First-principles data

* Ca$_{2}$Al$_{2}$O$_{5}$ (dicalcium aluminate) [#46], at a pressure of 4 GPa: SCAN theoretical direct gap E$_{g}$,dir 4.348 eV